Calculated properties

Task: estimate the r2SCAN+rVV10 result for tetragonal Cr4 Ga1 [I4/m].
Answer: R at 589 nm 61.72 %, refractive index at a wavelength of 589 nm 4.641, extinction coefficient at 589 nm 4.083, refractive index at a wavelength of 193 nm 1.452 and extinction coefficient at 193 nm 2.017

Task: estimate the GGA-PBEsol result for CeZrS4 [P4/nmm] (2 + 2 superlattice).
Answer: R at 589 nm 38.68 %, refractive index at a wavelength of 589 nm 2.797, extinction coefficient at 589 nm 1.957, refractive index at a wavelength of 193 nm 1.847 and extinction coefficient at 193 nm 1.881

Q: What does N12-SX give for trigonal Mn1 O2 S2 Sr2 Zn1 [P3m1]?
A: The R at 589 nm is 12.95 %, the refractive index at a wavelength of 589 nm is 2.124, the extinction coefficient at 589 nm is 0.000, the refractive index at a wavelength of 193 nm is 2.477 and the extinction coefficient at 193 nm is 0.787.

Task: estimate the r2SCAN+rVV10 result for tetragonal Mn1 Ni1 S2 [P-4m2].
Answer: R at 589 nm 41.76 %, refractive index at a wavelength of 589 nm 2.523, extinction coefficient at 589 nm 2.218, refractive index at a wavelength of 193 nm 1.927 and extinction coefficient at 193 nm 1.598

Task: estimate the GGA-PBEsol result for Cd2Ti4SiC [P2/m] (1 + 1 superlattice).
Answer: R at 589 nm 52.34 %, refractive index at a wavelength of 589 nm 2.813, extinction coefficient at 589 nm 3.011, refractive index at a wavelength of 193 nm 1.103 and extinction coefficient at 193 nm 2.161

Q: What does GGA-PBEsol give for hexagonal As2 Mo1 [P63/mmc]?
A: The R at 589 nm is 44.95 %, the refractive index at a wavelength of 589 nm is 4.181, the extinction coefficient at 589 nm is 1.881, the refractive index at a wavelength of 193 nm is 1.324 and the extinction coefficient at 193 nm is 2.525.

Q: What does MS-PBEl give for inverse Heusler Fe2CoGa?
A: The R at 589 nm is 61.43 %, the refractive index at a wavelength of 589 nm is 3.008, the extinction coefficient at 589 nm is 3.890, the refractive index at a wavelength of 193 nm is 1.717 and the extinction coefficient at 193 nm is 1.589.

Q: What does HSE06+BSE give for tetragonal ordered Zr0.5Hf0.5O2 [I41/a] (remark: doubtful: a label or description may not fit the structure that was computed)?
A: The R at 589 nm is 15.06 % and the refractive index at a wavelength of 589 nm is 2.268.

Q: What does SCAN give for cubic Sn1 W3 [Pm-3n]?
A: The R at 589 nm is 54.41 %, the refractive index at a wavelength of 589 nm is 4.594, the extinction coefficient at 589 nm is 3.002, the refractive index at a wavelength of 193 nm is 1.821 and the extinction coefficient at 193 nm is 2.519.

Q: What does GGA-PBEsol give for orthorhombic ordered Ba0.5Ca0.5Ag2 [Pmma] (superlattice with 2/2 periodicity)?
A: The R at 589 nm is 65.97 %, the refractive index at a wavelength of 589 nm is 1.546, the extinction coefficient at 589 nm is 3.419, the refractive index at a wavelength of 193 nm is 0.907 and the extinction coefficient at 193 nm is 1.393.

Task: estimate the GGA-PBEsol result for tetragonal Cd1 N4 Ni1 Sn2 [I-4] (superlattice with 1/1 periodicity).
Answer: R at 589 nm 26.67 %, refractive index at a wavelength of 589 nm 2.768, extinction coefficient at 589 nm 0.950, refractive index at a wavelength of 193 nm 2.001 and extinction coefficient at 193 nm 1.262

Q: What does GGA-PBEsol give for tetragonal Ga1 Nb1 Ta1 [I4mm]?
A: The R at 589 nm is 49.90 %, the refractive index at a wavelength of 589 nm is 3.369, the refractive index at a wavelength of 193 nm is 1.717 and the extinction coefficient at 193 nm is 2.810.

Task: estimate the LAK result for ScGaInAlN4 [Pm] (1 + 1 superlattice).
Answer: R at 589 nm 17.57 %, refractive index at a wavelength of 589 nm 2.444, extinction coefficient at 589 nm 0.000, refractive index at a wavelength of 193 nm 2.328 and extinction coefficient at 193 nm 1.609

Task: estimate the HLE17 result for cubic Se2 Ti1 [Fd-3m].
Answer: R at 589 nm 29.26 %, refractive index at a wavelength of 589 nm 2.644, extinction coefficient at 589 nm 1.293, refractive index at a wavelength of 193 nm 0.955 and extinction coefficient at 193 nm 1.198
In the lab, Se2 Ti1 (P-3m1) shows a refractive index of 5.92.

Q: What does GGA-PBEsol give for orthorhombic Ag5 Pd5 Sn2 [Pmma] (superlattice with 2/2 periodicity)?
A: The R at 589 nm is 61.70 %, the refractive index at a wavelength of 589 nm is 2.095, the extinction coefficient at 589 nm is 3.507, the refractive index at a wavelength of 193 nm is 1.263 and the extinction coefficient at 193 nm is 1.609.

Task: estimate the GGA-PBEsol result for Mg2TiVIr2Zn2 [P-4m2] (1 + 1 superlattice).
Answer: R at 589 nm 58.52 %, refractive index at a wavelength of 589 nm 3.000, extinction coefficient at 589 nm 3.595, refractive index at a wavelength of 193 nm 1.340 and extinction coefficient at 193 nm 2.032